- δ-NbN(100)/MgPdF₆(213̄2̄) interface: r2SCAN+rVV10 (remark: this method failed a lab check: work of separation) W_sep 3.70 J/m2
- Im-3m Ta(100) on R-3c MgCO3(10-14): r2SCAN+rVV10 (remark: this method failed a lab check: work of separation) W_sep 0.750 J/m2
- cubic La₂O₃(110)/cubic PbTiO₃(110) heterostructure: r2SCAN+rVV10 with HSE06 band edges hole barrier from La₂O₃ into PbTiO₃ -1.23 eV, electron barrier from PbTiO₃ into La₂O₃ 0.973 eV
- BaCu₂O₂(100)/ZnO(112̄0) heterostructure: r2SCAN+rVV10 with HSE06 band edges hole barrier from BaCu₂O₂ into ZnO 0.956 eV, electron barrier from ZnO into BaCu₂O₂ 1.02 eV
- TeO₂(110)/Mg₃Sb₂(0001) heterostructure, fit 2: r2SCAN+rVV10 with HSE06 band edges hole barrier from TeO₂ into Mg₃Sb₂ -2.98 eV, electron barrier from Mg₃Sb₂ into TeO₂ 0.626 eV
- Ag₂SiO₃(001)/Rb₂ZnCl₄(001) interface: r2SCAN+rVV10 W_sep 0.698 J/m2, shortest interatomic distance across the interface 2.02 Å, interface dipole barrier 0.0855 eV
- Sc/GaP(110) metal-semiconductor junction: r2SCAN meta-GGA interface energy per unit area -2.86 J/m2
- R-3m Bi2Se3(0001) on I4/mmm KrF2(211): r2SCAN+rVV10 with HSE06 band edges hole barrier from Bi₂Se₃ into KrF₂ 3.51 eV, electron barrier from KrF₂ into Bi₂Se₃ -0.912 eV